DFT-PBE run on rutile hafnium oxide [P4₂/mnm] (remark: doubtful: it includes the strain energy of another functional's geometry) finished: energy relative to the Pca21 structure = -5.05 meV/atom